{"formula": "solid Cr(C8H10O2)(CO)3 (C8H10O2 has SMILES COc1cccc(OC)c1)", "case": "molecular crystal, orthorhombic, sp. gr. Pnma, 8 f.u. per unit cell", "xc": "r2SCAN+rVV10//rev-vdW-DF2", "remark": "the same calculation in rev-vdW-DF2 missed its lab check on differences between like compounds; melting and decomposition are ignored; the volume may be wrong, to judge by measurements", "log10 of the vapor pressure in Pa at 25 °C": -5.6, "log10 of the vapor pressure in Pa at 100 °C": -1.1, "log10 of the vapor pressure in Pa at 150 °C": 1.0, "log10 of the vapor pressure in Pa at 200 °C": 2.7, "sublimation point at 1 Torr [K]": 455}
{"formula": "TiN (titanium nitride)", "sg": "Fm3̄m", "case": "Ti termination of the (111) surface, reconstruction not included", "xc": "LDA on rescaled PBEsol geometries", "remark": "not checked against measurements", "work function Φ [eV]": 4.83}
{"formula": "amorphous oxide with a metal composition of In:Ga:Zn = 1:3:6", "case": "O atom (of a hydroxyl; neighbours Ga at 1.87 Å (which has 5 O), Zn at 2.05 Å (4 O); H at 1.022 Å; 1.02 Å from the defect) at interstitial H (charge +1; as a hydroxyl; nearest metals Ga at 2.4 Å, Ga at 2.5 Å, Zn at 2.6 Å, Zn at 2.7 Å and Ga at 2.9 Å), smeared by 1 eV, energy axis anchored to the peak position measured for ZnO", "xc": "r2SCAN with a full core hole", "remark": "such values missed their lab check; a learned potential made the glass", "X-ray absorption onset E_onset at the O K edge (0.25 Mb criterion) [eV]": 533.23, "spectral centroid Ec of the oxygen K-edge absorption in the range 528 to 548 eV [eV]": 539.90, "O K-edge XANES peak energy (peak 1 of 3) [eV]": 534.7, "O K-edge XAS peak position (peak 2 of 3) [eV]": 537.2, "photon energy at the 3rd of 3 O K-edge absorption maxima [eV]": 540.4}
{"formula": "H/Si(110) (1 ML, on-top sites)", "case": "ordered monolayer of the alkene C8H8 (Si-H* + R-CH=CH2 → Si-CH2CH2R*, R = phenyl), molecules packed at 4.79 per nm², 2 to a cell", "xc": "rev-vdW-DF2", "remark": "not checked against measurements", "energy change per molecule on reaction of the gas with the uncoated surface (negative if energy is released) [eV]": -1.58, "reaction energy per unit area relative to the uncoated surface and gas-phase molecules (negative = favorable) [eV/nm²]": -7.6}
{"formula": "bare θ-TaN(0001), ending in Ta", "case": "surface Ta atom (bonded to 3 N, and to O of the adsorbate; level with the adsorbate-free surface's top heavy atom; one of 6 alike) beside reacted RuO4 (split into Ru (on Ta) and 4 × O (on Ta)), coverage 1.12 per nm²", "xc": "PBEsol ΔSCF on r2SCAN+rVV10 geometries", "remark": "its lab check passed, but had no case like this; the surface is metastable, as it has a lower form; its calibration, in a metal, may not carry over; other products may be lower", "BE(Ta 4f7/2) relative to the Fermi edge with single-line experimental calibration [eV]": 22.95}
{"formula": "near-interface Ge vacancy in a pseudomorphic Si₀.₅Ge₀.₅/Si(001) heterostructure", "case": "Si₀.₅Ge₀.₅ side of interface 1, depth 2.1 Å, 4 Si first neighbours", "xc": "r2SCAN", "remark": "one site in one model; a nearby site is lower; a lower state of another sort isn't counted; the same calculation in HSE06 missed its lab check", "E(0/-1) − EV, with EV of Si₀.₅Ge₀.₅ [eV]": 0.15}
{"formula": "initially bare Mo(110), then modified (added H: 21.5 per nm²)", "case": "recoil ejection of Mo from the surface, kick along the outward normal to the Mo atom, which has 10 Mo-Mo and 4 Mo-H bonds to the surface and lies 1.17 Å below the highest atom, 0.84 nm² cell at 0 K", "xc": "r2SCAN", "remark": "this method missed its lab check on differences between elements' cohesive energies", "energy required to fully detach neutral Mo without re-optimisation of any atomic positions [eV]": 9.28}
{"formula": "Ir(CH₂CHCH₂)(CO)₃* + O* → Ir(CH₂CHCH)(CO)₃* + OH* on Ir(111) (7.4 O/nm² precoverage)", "case": "slab area 1.61 × 10⁻¹⁴ cm² per cell", "xc": "harmonic transition-state theory on r2SCAN+rVV10//rev-vdW-DF2", "remark": "the same calculation in rev-vdW-DF2 missed its lab check on clean surfaces' barriers; a ligand is bound by another atom than usual; an adsorbed state may be short-lived; the barrier may be far too high, as the path may not begin at the reactant's lowest pose; may be too fast, as any rise to the separated fragments isn't counted", "log10 of the forward rate coefficient in s⁻¹ per surface site at 200 °C, for unit coverages of the reactants": -3.5, "log10 of the forward rate coefficient in s⁻¹ per surface site at 300 °C, for unit coverages of the reactants": -0.5, "log10 of the forward rate coefficient in s⁻¹ per surface site at 400 °C, for unit coverages of the reactants": 1.7}
{"formula": "interstitial oxygen near the interface of an Al₂O₃ layer on Ga-terminated GaAs(001)", "case": "0.5 Å into the GaAs from interface 2, the lower cation-terminated (001) face of GaAs against Al2O3, bonded to 1 As + 1 Ga at charge 0, bonded to 1 Al + 2 Ga at charge -2, Fermi level at the VBM of GaAs, against O2 molecules", "xc": "HISS", "remark": "one site in one model; not checked against measurements", "defect formation energy in charge state 0 [eV]": -1.50}
{"formula": "near-interface Si dangling bond backbonded to 2 Si + 1 O, SiO₂ on Si(001), model 3", "case": "0.7 Å into the Si from interface 2, total charge 0, reaction: Si• + H2O → Si-OH + H", "xc": "LC-ωPBE", "remark": "one path at one site in one model; the bonds that change differ from those named; the released atom ends up bonded, not free; only one step of a longer route, starting from an intermediate; not checked against measurements", "backward barrier [eV]": 1.09}
{"formula": "amorphous indium gallium oxide with an atomic In:Ga ratio of 1:5", "case": "O atom (bonded to 1 In and 2 Ga at 1.86 to 2.18 Å), defect-free quenched configuration #8", "xc": "LAK on r2SCAN geometries", "remark": "such values missed their lab check; a learned potential made the glass", "C_Q(¹⁷O) [MHz]": 5.58}
{"formula": "amorphous In-Ga oxide (In:Ga = 1:1)", "case": "O atom (bonded to 1 In and 2 Ga; 3.22 Å from the defect) at interstitial H (charge +1; as a hydroxyl; nearest metals Ga at 2.4 Å, Ga at 2.5 Å, Ga at 2.5 Å, Ga at 2.6 Å and In at 3.2 Å)", "xc": "HSE06 on r2SCAN geometries", "remark": "such values missed their lab check; a learned potential made the glass", "C_Q(¹⁷O) [MHz]": 3.61}